Computed values

Ga1 Pd1 Rh2 (space group #139) was studied in PET-MAD-S 1.6 (machine-learned potential) (remark: without LO-TO splitting), where its highest zone-center phonon equals 240 cm-1.